At the RPBE at r2SCAN's lattice level, a substitutional Sb dopant neighboring C in an interstitial position in diamond cubic Si [Fd-3m, #227] (charge 0, Cs symmetry, local vibrational mode: the highest of 3) shows a harmonic vibrational frequency (64-site supercell, single k-point) of 1029 cm^-1.
According to r2SCAN, substitutional S on the O site neighboring an O interstitial in alpha-quartz SiO2 (charge 0, C1 symmetry, local vibrational mode: the only one, mainly a stretch of Si-O, in a phonon gap) (remark: its lab check passed, but had no case like this) has a vibrational frequency in the harmonic approximation of 954 cm^-1, an ω_harm (¹⁶O→¹⁸O at defect O) of 922 cm^-1 and a harmonic vibrational frequency with silicon-30 substituted for silicon-28 at a site 1.63 Å from the defect's oxygen atom of 946 cm^-1.